Crystal & System & Theory & Remark & Electron affinity [eV] \\
\hline
AsSbSe$_2$Te & 2D sheet & DFT-HSE06 & doubtful & 4.35 \\
ordered Sn$_{0.5}$Ge$_{0.5}$Te & 2D sheet & DFT-PBE & doubtful & 3.37 \\
PbSe & 2D sheet, in-plane ε$_{xx}$ = ε$_{yy}$ = +1.2% & optB88-vdW & - & 3.38 \\
ZnGe$_2$O$_3$ & 2D sheet & DFT-PBE & - & 2.83 \\
ordered GaSe$_{0.5}$S$_{0.5}$ & 2D sheet & WC & - & 3.81 \\
ordered MoS$_{0.5}$Se$_{1.5}$ & 2D sheet & r2SCAN+rVV10 & doubtful & 4.25 \\
ordered InSe$_{0.75}$S$_{0.25}$ & 2D sheet & DFT-PBE & doubtful & 4.53 \\
V2O5 & sheet, -1.5% uniaxial strain along a shortest lattice vector & DFT-PBE & - & 6.64 \\